Calculated properties

Task: estimate the r2SCAN+rVV10 result for the band of the Si-H stretch of SiH bonded to three Mo (one mode per cell) at the reacting site after the step SiH3(NiPr2) → SiH3* + NiPr2* on clean Mo(110) (supercell cross-section 1.1 nm²) (remark: such values missed their lab check in r2SCAN+rVV10; the product may have lower forms).
Answer: harmonic wavenumber 2167 cm^-1, anharmonic wavenumber ν̃_anh (Morse approximation) 2085 cm^-1 and harmonic band position after H → D exchange 1560 cm^-1

Task: estimate the PBEsol at r2SCAN's lattice result for an As-on-Ga antisite defect neighboring a substitutional C impurity at the As site in zincblende gallium monoarsenide (space group F-43m) (charge +1, C3v symmetry, local vibrational mode: the highest of 2, 2-fold degenerate).
Answer: harmonic wavenumber for a supercell of 64 lattice sites with single-k-point sampling 517 cm^-1

Task: estimate the r2SCAN+rVV10 result for a gain peak (mostly the O-H stretch of hydrogen-bonded OH bonded to Si; the lower in wavenumber of 2 such) in the infrared difference spectrum (after less before, reacting groups only, field normal to the surface, 20 cm-1 line width) of the step O-SiMe3* + SiH(NMe2)3 → O-SiH(NMe2)2* + SiMe3(NMe2) (earlier: SiMe3(NMe2) binds at O-H and loses NMe2 as HNMe2) on α-cristobalite SiO2(101) with 4.9 single silanols per nm² (1.6 nm² cell) (remark: such values missed their lab check in r2SCAN+rVV10; the product may have lower forms).
Answer: harmonic wavenumber 2756 cm^-1

Q: What does r2SCAN+rVV10 give for the band of the antisymmetric N-H stretch of weakly hydrogen-bonded NH2 bonded to Hf and Si (one mode per cell) at the reacting site before the step N-Hf(NH2)(NMe2)2* + NH3 → N-Hf(NH2)2(NMe2)* + HNMe2 (earlier: Hf(NMe2)4 binds at N-H and loses NMe2 as HNMe2, then NH3 replaces the grafted group's NMe2 with NH2, releasing HNMe2) on β-Si3N4(0001) surface terminated with 6.0 NH2 and 6.0 NH per nm² (supercell cross-section 1.5 nm²) (remark: such values missed their lab check in r2SCAN+rVV10)?
A: The harmonic wavenumber is 3536 cm^-1 and the harmonic band position after H → D exchange is 2601 cm^-1.

Q: What does r2SCAN+rVV10 give for the band of the torsion of CH3 bonded to N (the lower in wavenumber of 2 such; 2 modes per cell) at the reacting site after the step Ta(NMe2)5 → Ta(NMe2)4* + NMe2* on clean Ru(0001) (supercell cross-section 1.0 nm²) (remark: such values missed their lab check in r2SCAN+rVV10; the product may have lower forms)?
A: The intensity-weighted ⟨ν̃_harm⟩ is 325 cm^-1 and the harmonic band position after H → D exchange is 283 cm^-1.

Task: estimate the r2SCAN+rVV10 result for the band of the Zr-O stretch of O bonded to Hf and Zr (mixed with the antisymmetric Zr-O stretch of O bonded to Hf and three Zr; the lower in wavenumber of 2 such; one mode per cell) at the reacting site after the step O-H* + O-HfCl3* → (O)2HfCl2* + HCl (earlier: HfCl4 binds at O-H and loses Cl as HCl) on hydroxylated monoclinic ZrO2(-111) (bridging OH density 4.5 nm⁻²) (supercell cross-section 1.3 nm²) (remark: such values missed their lab check in r2SCAN+rVV10; the product may have lower forms; less sure, as it couples to atoms that were held).
Answer: harmonic wavenumber 655 cm^-1 and harmonic band position after H → D exchange 659 cm^-1

Q: What does PBEsol at r2SCAN's lattice give for a substitutional S impurity at the Si site in 4H-carborundum (4H polytype, charge 0, Cs symmetry, local vibrational mode: the 2nd highest of 4 found about its light atoms, mostly of atoms other than the defect's S, in a phonon gap) (remark: its lab check passed, but had no case like this)?
A: The harmonic wavenumber is 698 cm^-1.

Task: estimate the DFT-PBEsol result for the band of the Ir-Si stretch of Si bonded to three C and Ir (mixed with the skeletal bend at Si bonded to three C and Ir; one mode per cell) at the reacting site before the step SiMe3* → SiMe2* + Me* (earlier: SiMe3(NMe2) dissociates at its bond to NMe2) on clean Ir(111) (supercell cross-section 1.0 nm²) (remark: such values missed their lab check in r2SCAN+rVV10).
Answer: harmonic wavenumber 298 cm^-1

Q: What does rev-vdW-DF2 give for the band of the antisymmetric Mo-O stretch of O bonded to two Al and Mo (mixed with the skeletal bend at Al bonded to six O; 2 modes per cell) at the reacting site after the step O-H* + (O)2MoF4* → (O)3MoF3* + HF (earlier: MoF6 binds at O-H and loses F as HF, then the grafted group loses F as HF to another O-H) on hydroxylated alpha-Al2O3 (0001) carrying 15.3 × 10¹⁴ bridging OH/cm² (supercell cross-section 1.4 nm²) (remark: such values missed their lab check in r2SCAN+rVV10; the product may have lower forms; less sure, as it couples to atoms that were held)?
A: The intensity-weighted ⟨ν̃_harm⟩ is 722 cm^-1.

Q: What does HSE06 at r2SCAN's lattice give for a substitutional Ti impurity at the Ga site neighboring interstitial H in beta-gallia (space group C2/m) (charge +1, at a 6-fold site of Ga, C1 symmetry, local vibrational mode: the 2nd highest of 2, a bend or wag of H across its bond to O)?
A: The harmonic wavenumber is 1136 cm^-1.

Task: estimate the r2SCAN+rVV10 result for the band of the O-H stretch of hydrogen-bonded OH bonded to two Zn (the higher in wavenumber of 2 such; one mode per cell) at the reacting site after the step O-MoO2Cl* + H2O → O-MoO2(OH)* + HCl (earlier: MoO2Cl2 binds at O-H and loses Cl as HCl) on a-InGaZnO4 surface at a coverage of 6.9 OH/nm² (supercell cross-section 1.2 nm²) (remark: such values missed their lab check in r2SCAN+rVV10; one small patch, and a learned potential made the glass; the product may have lower forms).
Answer: harmonic wavenumber 3730 cm^-1 and harmonic band position after H → D exchange 2717 cm^-1

Q: What does DFT-HSE06 give for substitutional B neighboring interstitial F in diamond-cubic germanium (space group Fd-3m) (at the measured lattice, charge 0, Cs symmetry, local vibrational mode: the 3rd highest of 4)?
A: The harmonic wavenumber for a supercell of 64 lattice sites with single-k-point sampling is 568 cm^-1.

Q: What does DFT-PBEsol give for the band of the symmetric Hf-O stretch of O bonded to two Hf (one mode per cell) at the reacting site after the step HfCl3* → HfCl2* + Cl* (earlier: HfCl4 dissociates at its bond to Cl) on adsorbate-free monoclinic HfO2(-111) (supercell cross-section 1.3 nm²) (remark: such values missed their lab check in r2SCAN+rVV10; the product may have lower forms)?
A: The harmonic wavenumber is 489 cm^-1.

Task: estimate the HSE06 at r2SCAN's lattice result for a substitutional B impurity at the Ga site neighboring a substitutional Cd impurity at the Ga site in hexagonal gallium mononitride (charge -1, C1 symmetry, local vibrational mode: the highest of 7, mainly a stretch of N-B).
Answer: harmonic wavenumber 851 cm^-1

Task: estimate the r2SCAN+rVV10 result for the band of the umbrella of CH3 bonded to Si (3 modes per cell) at the reacting site after the step O-H* + SiMe3(NMe2) → O-SiMe3* + HNMe2 on TiN(111) with one monolayer of O continuing the lattice at the next N sites, every third O carrying H (supercell cross-section 0.9 nm²) (remark: such values missed their lab check in r2SCAN+rVV10; an idealized termination; the product may have lower forms).
Answer: intensity-weighted ⟨ν̃_harm⟩ 1266 cm^-1 and harmonic band position after H → D exchange 995 cm^-1

Task: estimate the DFT-PBEsol result for the band of the Si-H stretch of SiH bonded to three Si (one mode per cell) at the reacting site before the step Br* + H* → HBr(g) (at the two atoms of one dimer (Si-Br and Si-H)) on (001)-oriented silicon (2×1 surface, bare apart from the active site) (supercell cross-section 2.4 nm²).
Answer: harmonic wavenumber 2108 cm^-1